Compound; Case; Functional; Remark; Transition-state energy relative to the adsorbed products [eV]
OH-functionalized amorphous SiO2 at 4.1 OH/nm²; "etch step (*O)2SiF2 + HCl(g) + NH3(g) → (*O)SiClF2 + *OH + NH3(g) (HCl breaking the Si-O back bond, with NH3 as the proton's relay; once the site has reacted with 1 HF), fourfold-coordinated Si, initially 1.57/1.58 Å from its F neighbors and 1.60/1.61 Å from its O neighbors, 1.61 Å bond dissociates, 1.45 nm² simulation cell"; r2SCAN+rVV10; "this method missed its lab check on barriers; a higher saddle may lie on the way; one patch of a glass that a learned potential made; one site of one small amorphous model; the product is barely a minimum; the saddle covers only a later part of the step; the saddle covers only part of the step; the surface is metastable, as it has a lower form"; 0.01